DFT results

Hf2Ni3Cu4 (#12) by SevenNet-l3i5 (machine-learned potential) => softest optical mode frequency at q = 0 (negative if unstable) 64.35 cm^-1
La6IrCo (#148) by PET-OMat-S (machine-learned potential) => softest optical mode frequency at q = 0 (negative if unstable) 36.35 cm^-1
MgY2S3 (I4/mmm) by MACE-MPA-0 (machine-learned potential) => softest optical mode frequency at q = 0 (negative if unstable) 83.31 cm^-1
NbW3Mo6 (P21/m) by SevenNet-l3i5 (machine-learned potential) => softest optical mode frequency at q = 0 (negative if unstable) 83.01 cm^-1
BaBi2O4 (#166) by rVV10 => softest optical mode frequency at q = 0 (negative if unstable) 39.69 cm^-1
La2Sc2Bi2P (#139) by DFT-PBEsol => softest optical mode frequency at q = 0 (negative if unstable) 50.01 cm^-1
IrRh2CoAl4 (#166) by DFT-PBEsol => softest optical mode frequency at q = 0 (negative if unstable) 146.3 cm^-1
TiSnTaS6 (#8) by rVV10 => softest optical mode frequency at q = 0 (negative if unstable) 45.07 cm^-1
InAt3 (#12) by rVV10 => softest optical mode frequency at q = 0 (negative if unstable) 23.63 cm^-1
Zr2Co3Al (#194) by PET-OMat-S (machine-learned potential) => softest optical mode frequency at q = 0 (negative if unstable) 63.94 cm^-1
Hf2TiSi2 (P4/mbm) by DFT-PBEsol => softest optical mode frequency at q = 0 (negative if unstable) 95.43 cm^-1
Y2Pt2Sn (#127) by MACE-MPA-0 (machine-learned potential) => softest optical mode frequency at q = 0 (negative if unstable) 43.26 cm^-1
Ba2Au6ZnGa (#166) by DFT-PBEsol => softest optical mode frequency at q = 0 (negative if unstable) 28.05 cm^-1
Ti4SiC2Sb (#187) by DFT-PBEsol => softest optical mode frequency at q = 0 (negative if unstable) 95.05 cm^-1
Zr6B2CS3 (#12) by DFT-PBEsol => softest optical mode frequency at q = 0 (negative if unstable) 118.0 cm^-1
Pd2CuIn4 (R-3m) by SevenNet-l3i5 (machine-learned potential) => softest optical mode frequency at q = 0 (negative if unstable) 45.70 cm^-1